| Compound | Space group | Case | Method | Remark | Result | experimental value |
|---|---|---|---|---|---|---|
| MgZn6Se5Te2 | R3m | - | r2SCAN+D4 | - | calculated widest band gap in the vicinity of the Fermi level 0.798 eV; calculated energy of the lowest unoccupied state relative to the highest occupied state 0.798 eV | - |
| BiGaO3 | R-3 | nitrogen atom occupying an oxygen lattice site (NO), 1 in 24 | DD-RSH-CAM | - | calculated widest band gap in the vicinity of the Fermi level 4.146 eV; calculated energy of the lowest unoccupied state relative to the highest occupied state 4.146 eV; net μ_spin per cell 1 μB; maximum local spin moment 0.763 μB | - |
| cubic BaSnO3 | Pm-3m | Si substituting for Sn, 25% Si | LDA | - | calculated widest band gap in the vicinity of the Fermi level 0.304 eV; calculated energy of the lowest unoccupied state relative to the highest occupied state 0.304 eV | undoped BaSnO3 (perovskite, Pm-3m): band gap = 3.1 eV |
| K2BaThS4 | P2/m | neutral barium interstitial (Ba_i), 32-atom cell | DD-RSH-CAM | doubtful: a hybrid seldom loses a moment, so this one has probably kept a false state from its start | calculated widest band gap in the vicinity of the Fermi level 3.167 eV; net μ_spin per cell 0.000 μB; maximum local spin moment 0.002 μB | - |
| ordered Cd0.8Hg0.2S0.4Se0.6 | P1 | chlorine atom occupying a sulfur lattice site (ClS) (next to 4 Cd), 1 in 6 | AK13 | - | calculated widest band gap in the vicinity of the Fermi level 1.557 eV; calculated energy of the lowest unoccupied state relative to the highest occupied state 0.000 eV | - |
| ordered Sn0.0625Ge0.75Si0.1875 | P3m1 | - | HSE06 | - | calculated widest band gap in the vicinity of the Fermi level 0.214 eV; calculated energy of the lowest unoccupied state relative to the highest occupied state 0.214 eV | - |
| GaPO2S2 | P1 | antimony atom occupying a sulfur lattice site (SbS) (site 1 of 2), 1 in 12 | r²SCAN | - | calculated widest band gap in the vicinity of the Fermi level 1.214 eV; calculated energy of the lowest unoccupied state relative to the highest occupied state 1.214 eV | - |
| Y3In3TiS8 | R-3m | selenium atom occupying a sulfur lattice site (SeS) (5-fold site), 1 in 16 | HSEsol | - | calculated widest band gap in the vicinity of the Fermi level 0.467 eV; calculated energy of the lowest unoccupied state relative to the highest occupied state 0.467 eV | - |